| Crystal | Space group | Functional | Remark | Result | expt. |
|---|---|---|---|---|---|
| Rb2PbCl6 | Fm-3m | HSE06 | - | ε_inf 3.06; n 1.75; birefringence 0.000; reflectivity below the band gap 0.074; electronic part of the polarisability (α_el) 25.3 Å³ per formula unit | - |
| Ag2GeF7 | C2/c | r2SCAN and HSE06 | has imaginary modes | ε_inf 3.06; n 1.75; birefringence 0.805; reflectivity below the band gap 0.074; electronic part of the polarisability (α_el) 15.7 Å³ per formula unit; max. polar LO freq. 638 cm⁻¹ | - |
| Zn2SiS4 | I-42m | r²SCAN | - | ε_inf 5.12; ε_ionic 2.92; n 2.26; birefringence 0.020; reflectivity below the band gap 0.150; electronic part of the polarisability (α_el) 20.0 Å³ per formula unit | - |
| K2BaMo2O8 | R-3m | r²SCAN | has imaginary modes | ε_inf 2.94; n 1.71; birefringence 0.053; reflectivity below the band gap 0.069; electronic part of the polarisability (α_el) 20.9 Å³ per formula unit; max. polar LO freq. 925 cm⁻¹ | - |
| Sc2Zr2O7 | C2/m | HSE06 | - | ε_inf 3.60; n 1.90; birefringence 0.057; reflectivity below the band gap 0.096; electronic part of the polarisability (α_el) 17.9 Å³ per formula unit | - |
| PbZrO3 | R-3 | HSE06 | - | ε_inf 4.54; n 2.13; birefringence 0.103; reflectivity below the band gap 0.131; electronic part of the polarisability (α_el) 10.6 Å³ per formula unit | PbZrO3 (Pbam): electronic permittivity = 4.8, refractive index = 2.16 (at 589 nm, least principal value) |
| Sr3Fe2TeO9 | P-3c1 | HSE06 | - | ε_inf 4.43; n 2.10; birefringence 0.063; reflectivity below the band gap 0.127; electronic part of the polarisability (α_el) 23.6 Å³ per formula unit | - |
| CaMnGe | P4/nmm | HSE06 | - | ε_inf 14.4; n 3.79; birefringence 0.357; reflectivity below the band gap 0.339; electronic part of the polarisability (α_el) 12.5 Å³ per formula unit | - |